Calculated properties

amorphous SiO₂ with 4.1 OH/nm², reaction O-H* + GeCl4 → O-GeCl3* + HCl, supercell area 1.45 nm², p_gas = 10 Pa / transition-state theory on optB88-vdW//r2SCAN+rVV10 (remark: r2SCAN+rVV10 missed its lab check on sticking probabilities; a higher saddle may lie on the way; one patch of a glass that a learned potential made; the adsorbed and transition states count from slightly different forms of the surface; the slab has a lower form) / Arrhenius activation energy of the surface reaction starting from the adsorbed state at 250 °C 1.05 eV / log10 of the forward rate constant from the adsorbed state (s⁻¹) at 250 °C 1.4